Simulation summary

crystal, symmetry, method, unscreened free-carrier plasma energy ħω_p [eV], lowest of the three principal unscreened plasma energies [eV], energy of the lowest-lying plasmon [eV], plasmonic quality factor −ε1/ε2 at 633 nm, fraction of incident sunlight absorbed by an opaque specimen [%], luminous transmittance of a 10 nm thick film [%]
Ca2ZnGa, P4/mmm, r²SCAN, 4.74, 4.02, 11.14, 0.64, 32, 37
La2CuZn7, P-4m2, r²SCAN, 4.54, 4.01, 12.51, 0.52, 33, 28